Simulation summary

Compound, Symmetry, Method, Remark, ΔH_f [eV atom⁻¹], experiment
InGa3Sb4, "P-43m, #215", PET-OMAD-S (machine-learned potential), -, -0.1, -
InAuPdSb, P3m1, PW91, -, -0.3, -
SnZnS2, P-4m2, r2SCAN meta-GGA, -, -0.4, -
HfTi2N3, "I4/mmm, #139", r2SCAN meta-GGA, -, -1.9, -
MoVC2, P-3m1, MACE-MPA-0 (machine-learned potential), -, -0.2, -
LaNi2Si2, "I4/mmm, #139", GGA-PBE, -, -0.8, -
HfZrTi2N4, P4/mmm, TPSS, doubtful: it includes the strain energy of another functional's geometry, -1.8, -
TaNbCN, Pmm2, MACE-MPA-0 (machine-learned potential), -, -0.6, -
Sc2AlN3, "I4/mmm, #139", optB88-vdW, doubtful: it includes the strain energy of another functional's geometry, -1.9, -
β-SrCN2, "R-3m, #166", PET-OMat-S (machine-learned potential), -, -0.9, SrCN2 (phase not stated): formation enthalpy = -72.5 kcal/mol (298 K)
TaVC2, "P-3m1, #164", r2SCAN meta-GGA, -, -0.3, -
AlB2-type ScB2, -, SevenNet-0 (machine-learned potential), -, -0.9, "formation enthalpy = -63.3 kcal/mol, or -0.915 eV/atom (298 K)"